Calculated properties

Mg2Zn5S7 [R3m], neutral Mg vacancy (site 2 of 2), 42-atom cell, from the pure elements by PET-OMat-S (machine-learned potential) => energy of formation 5.22 eV
ZnCd3STe3 [#38], neutral V_Te defect (next to 4 Cd), 32-site supercell, all Δμ = 0 relative to the elemental phases by OFR2 (remark: doubtful: it includes the strain energy of another functional's geometry) => energy of formation 1.92 eV